Simulation summary

transition-state theory on r²SCAN+rVV10 run on clean Ru(0001), reaction [C4H12O3Si]* + Ru(tmm)(CO)3 → [C4H12O3Si]Ru(tmm)(CO)2* + CO (Ru(tmm)(CO)3 = tricarbonyl(trimethylenemethane)ruthenium) at a full inhibitor layer of butyltrihydroxysilane (bound by Si(nBu)(OH)3 → SiC4H11O3* + ½ H2; 5.1 per nm²), 10 Pa gas pressure, 1.57 nm² cell (remark: not checked against measurements; from a constrained structure, not a true saddle; with estimated vibrations) finished: log10 of the prefactor of the reaction from the adsorbed state in s⁻¹ at 250 °C = 12.5, log10 of the surface reaction rate constant relative to the adsorbed state, k in s⁻¹, T = 250 °C = -32.5
transition-state theory on r²SCAN+rVV10 run on clean (100) surface of TiN, reaction Mo(CO)6 → Mo(CO)5* + CO* at a full inhibitor layer of hexanethiol (bound by HexSH → C6H13S* + ½ H2; 5.6 per nm²), 10 Pa gas pressure, 1.78 nm² cell (remark: not checked against measurements; from a constrained structure, not a true saddle; its electronic state is in doubt; with estimated vibrations) finished: log10 of the prefactor of the reaction from the adsorbed state in s⁻¹ at 250 °C = 10.6, log10 of the surface reaction rate constant relative to the adsorbed state, k in s⁻¹, T = 250 °C = -70.3
transition-state theory on r²SCAN+rVV10 run on amorphous SiO2 with 4.1 OH per nm², reaction O-[C3H9Si]* + Cu(dmap)2 → O-Cu(dmap)* + [C3H9Si]dmap (Cu(dmap)2 = bis(1-dimethylamino-2-propoxo)copper) at a full inhibitor layer of (dimethylamino)trimethylsilane (bound by SiMe3(NMe2) + H* → SiC3H9* + C2H7N; 2.8 per nm²), 1.45 nm² cell, gas at 10 Pa (remark: not checked against measurements; an unconfirmed saddle; crowded by its periodic images; one patch of a glass that a learned potential made; the slab has a lower form; with estimated vibrations) finished: log10 of the prefactor of the reaction from the adsorbed state in s⁻¹ at 250 °C = 9.9, log10 of the surface reaction rate constant relative to the adsorbed state, k in s⁻¹, T = 250 °C = -13.4
transition-state theory on r²SCAN+rVV10 run on amorphous MoO3 with 4.1 OH/nm² (model of the native oxide on Mo), reaction O-[C4H12NSi]* + HfCl4 → O-HfCl3* + [C4H12NSi]Cl at a full inhibitor layer of bis(dimethylamino)dimethylsilane (bound by SiMe2(NMe2)2 + H* → SiC4H12N* + C2H7N; 2.0 per nm²), less one molecule per cell,, 10 Pa gas pressure, 1.46 nm² cell (remark: not checked against measurements; a surface atom is drawn up, over an unknown barrier; from a constrained structure, not a true saddle; one patch of a glass that a learned potential made; the reference layer relaxed to a lower form; with estimated vibrations) finished: log10 of the prefactor of the reaction from the adsorbed state in s⁻¹ at 250 °C = 13.1, log10 of the surface reaction rate constant relative to the adsorbed state, k in s⁻¹, T = 250 °C = -4.5
transition-state theory on r²SCAN+rVV10 run on bare Cu(111), reaction [C8H17O3P]H* + HfCp(NMe2)3 → [C8H17O3P]Hf(C5H5)(NMe2)2* + HNMe2 (HfCp(NMe2)3 = (cyclopentadienyl)tris(dimethylamido)hafnium) at a full inhibitor layer of octylphosphonic acid (bound by OctPO3H2 → PC8H18O3* + ½ H2; 5.4 per nm²), 1.48 nm² cell, gas at 10 Pa (remark: not checked against measurements; from a constrained structure, not a true saddle; with estimated vibrations) finished: log10 of the prefactor of the reaction from the adsorbed state in s⁻¹ at 250 °C = 12.7, log10 of the surface reaction rate constant relative to the adsorbed state, k in s⁻¹, T = 250 °C = -89.1
transition-state theory on r²SCAN+rVV10 run on amorphous HfO2 with 6.7×10¹⁴ OH/cm², reaction O-H* + Y(MeCp)3 → O-Y(MeCp)2* + MeCpH (Y(MeCp)3 = tris(methylcyclopentadienyl)yttrium) at a full inhibitor layer of butanethiol (bound by BuSH + OH* → C4H9S* + H2O; 3.3 per nm²), 10 Pa gas pressure, 1.19 nm² cell (remark: not checked against measurements; a spectator ligand has slipped on or left its metal; a surface atom is drawn up, over an unknown barrier; an unconfirmed saddle; crowded by its periodic images; one patch of a glass that a learned potential made; with estimated vibrations) finished: log10 of the prefactor of the reaction from the adsorbed state in s⁻¹ at 250 °C = 11.1, log10 of the surface reaction rate constant relative to the adsorbed state, k in s⁻¹, T = 250 °C = -8.8
transition-state theory on r²SCAN+rVV10 run on amorphous Al2O3 with 7.2×10¹⁴ OH/cm², reaction O-H* + WF6 → O-WF5* + HF at a full inhibitor layer of (dimethylamino)trimethylsilane (bound by SiMe3(NMe2) + H* → SiC3H9* + C2H7N; 2.7 per nm²), 10 Pa gas pressure, 1.11 nm² cell (remark: not checked against measurements; one patch of a glass that a learned potential made; the slab has a lower form; with estimated vibrations) finished: log10 of the prefactor of the reaction from the adsorbed state in s⁻¹ at 400 °C = 11.0, log10 of the surface reaction rate constant relative to the adsorbed state, k in s⁻¹, T = 400 °C = 1.1
transition-state theory on r²SCAN+rVV10 run on Co native oxide surface model: wurtzite CoO(0001), 5.7 OH/nm², all bridging, reaction O-[C3H9Si]* + Hf(NMe2)4 → O-Hf(NMe2)3* + [C3H9Si]NMe2 (Hf(NMe2)4 = tetrakis(dimethylamido)hafnium) at a full inhibitor layer of (dimethylamino)trimethylsilane (bound by SiMe3(NMe2) + H* → SiC3H9* + C2H7N; 2.8 per nm²), less one molecule per cell,, 10 Pa gas pressure, 1.40 nm² cell (remark: not checked against measurements; with estimated vibrations) finished: log10 of the prefactor of the reaction from the adsorbed state in s⁻¹ at 250 °C = 13.1, log10 of the surface reaction rate constant relative to the adsorbed state, k in s⁻¹, T = 250 °C = 3.5